{"formula": "Ca3PtI4", "sg": "No. 164", "xc": "rev-vdW-DF2", "net spin moment [μB per atom]": 0.00}
{"formula": "La2O2(TeO3)", "sg": "No. 2", "xc": "DFT-PBE", "net spin moment [μB per atom]": 0.00}
{"formula": "La3Sn4", "sg": "No. 63", "xc": "DFT (r2SCAN)", "net spin moment [μB per atom]": 0.00}
{"formula": "Cs2CuGaCl6", "sg": "Fm-3m", "xc": "r2SCAN+rVV10", "net spin moment [μB per atom]": 0.00}